DFT results

Q: What does PET-OMat-S (machine-learned potential) give for ZrNb₃C₃ (space group R3m) (P = 1.5 GPa)?
A: The softest optical mode frequency at q = 0 (negative if unstable) is 85.61 1/cm.

Task: estimate the PBEsol result for Pd₅SiP (space group P4/mmm).
Answer: softest optical mode frequency at q = 0 (negative if unstable) 82.96 1/cm

Q: What does CAM-B3LYP+SOC give for TiGeP₂O (space group Cc)?
A: The softest optical mode frequency at q = 0 (negative if unstable) is 81.43 1/cm.

Q: What does PBEsol give for AgZn₂AlTe₄ (space group I4̄2m) (P = 1.5 GPa)?
A: The softest optical mode frequency at q = 0 (negative if unstable) is 37.74 1/cm.